an isolated pair of neutral Hf and Pb atoms, lowest electronic state found, relative to the separate atoms | scalar-relativistic r2SCAN (remark: not checked against measurements) | V(r = 0.45 Å): 7793.9 eV | V(r = 0.5 Å): 5450.2 eV | V(r = 0.6 Å): 2792.2 eV | V(r = 0.7 Å): 1547.3 eV | V(r = 0.8 Å): 897.3 eV | V(r = 0.9 Å): 539.8 eV
isolated neutral Kr–I atom pair, lowest electronic state found, relative to the separated-atom limit | scalar-relativistic ωB97M-V (remark: not checked against measurements) | V(r = 1.3 Å): 82.55 eV | V(r = 1.4 Å): 58.00 eV | V(r = 1.5 Å): 40.98 eV | V(r = 1.6 Å): 29.25 eV | V(r = 1.8 Å): 15.37 eV | V(r = 2 Å): 8.051 eV
neutral V atom interacting with a second neutral V atom in vacuum, lowest electronic state found, relative to the separated-atom limit | scalar-relativistic MP2 (remark: not checked against measurements; far from CCSD(T), as second order isn't enough) | V(r = 1 Å): 45.69 eV | V(r = 1.1 Å): 21.95 eV | V(r = 1.2 Å): 6.907 eV | V(r = 1.3 Å): -1.067 eV | V(r = 1.4 Å): -7.297 eV | V(r = 1.5 Å): -12.00 eV
isolated neutral Sr–Cs atom pair, lowest electronic state found, relative to the separated-atom limit | scalar-relativistic PBE0 (remark: not checked against measurements) | V(r = 0.8 Å): 626.1 eV | V(r = 0.9 Å): 405.3 eV | V(r = 1 Å): 275.4 eV | V(r = 1.1 Å): 192.7 eV | V(r = 1.2 Å): 137.1 eV | V(r = 1.3 Å): 98.42 eV
isolated neutral Ar–Rh atom pair, lowest electronic state found, relative to the separated-atom limit | scalar-relativistic Hartree-Fock (remark: not checked against measurements) | V(r = 1.2 Å): 51.27 eV | V(r = 1.3 Å): 35.02 eV | V(r = 1.4 Å): 24.20 eV | V(r = 1.5 Å): 16.85 eV | V(r = 1.6 Å): 11.66 eV | V(r = 1.8 Å): 5.770 eV
an isolated pair of neutral Na and Zn atoms, lowest electronic state found, relative to the separate atoms | scalar-relativistic ωB97M-V (remark: not checked against measurements) | V(r = 0.15 Å): 11040.6 eV | V(r = 0.2 Å): 6324.6 eV | V(r = 0.25 Å): 4042.2 eV | V(r = 0.3 Å): 2656.2 eV | V(r = 0.35 Å): 1789.9 eV | V(r = 0.4 Å): 1246.3 eV
an isolated pair of neutral N and Cu atoms, lowest electronic state found, relative to the separate atoms | scalar-relativistic Hartree-Fock (remark: not checked against measurements) | V(r = 1.5 Å): 2.493 eV
isolated neutral In–Ta atom pair, lowest electronic state found, relative to the separated-atom limit | scalar-relativistic MP2 (remark: not checked against measurements; lacks spin-orbit coupling, which matters here) | V(r = 1.1 Å): 171.5 eV | V(r = 1.2 Å): 112.4 eV | V(r = 1.3 Å): 74.19 eV | V(r = 1.4 Å): 49.29 eV | V(r = 1.5 Å): 32.92 eV | V(r = 1.6 Å): 22.04 eV
an isolated pair of neutral Na and Ge atoms, lowest electronic state found, relative to the separate atoms | scalar-relativistic MP2 (remark: not checked against measurements) | V(r = 0.45 Å): 959.8 eV | V(r = 0.5 Å): 707.8 eV | V(r = 0.6 Å): 415.0 eV | V(r = 0.7 Å): 252.4 eV | V(r = 0.8 Å): 150.7 eV | V(r = 0.9 Å): 91.00 eV
an isolated pair of neutral Ca and Hg atoms, lowest electronic state found, relative to the separate atoms | scalar-relativistic CCSD(T) (remark: not checked against measurements) | V(r = 1.8 Å): 10.44 eV | V(r = 2 Å): 5.888 eV | V(r = 2.2 Å): 3.219 eV | V(r = 2.4 Å): 1.735 eV | V(r = 2.6 Å): 0.905 eV | V(r = 2.8 Å): 0.447 eV
an isolated pair of neutral Be and Sc atoms, lowest electronic state found, relative to the separate atoms | scalar-relativistic LDA (remark: not checked against measurements) | V(r = 0.7 Å): 92.93 eV | V(r = 0.8 Å): 57.47 eV | V(r = 0.9 Å): 35.10 eV | V(r = 1 Å): 21.50 eV | V(r = 1.1 Å): 13.41 eV | V(r = 1.2 Å): 8.664 eV
isolated neutral Ar–La atom pair, lowest electronic state found, relative to the separated-atom limit | scalar-relativistic PBE0 (remark: not checked against measurements) | V(r = 0.25 Å): 10369.0 eV | V(r = 0.3 Å): 6733.0 eV | V(r = 0.35 Å): 4535.1 eV | V(r = 0.4 Å): 3188.1 eV | V(r = 0.45 Å): 2323.1 eV | V(r = 0.5 Å): 1733.0 eV